Calculated properties

Within r2SCAN meta-GGA, Zn2S2O7 in P-1 is found to have a hole mass 10° off [1−10] of 7.4 m0, a hole mass 6° off [110] of 14 m0 and an effective hole mass along a direction tilted 12° from the normal to the a–b plane of 21 m0.

Within r2SCAN meta-GGA, ZrRb2F6 in Cmcm is found to have a hole eff. mass (a direction) of 14 m0 and a hole eff. mass (c direction) of 21 m0.

CrF3·2H2O in P21/c was studied in r2SCAN+U+rVV10, where its hole eff. mass (a direction) equals 15 m0.

Within r2SCAN+rVV10, OsSrNa2Cl8 in P2/m is found to have a hole mass 9° off [101] of 21 m0 and a hole mass 9° off [10−1] of 48 m0.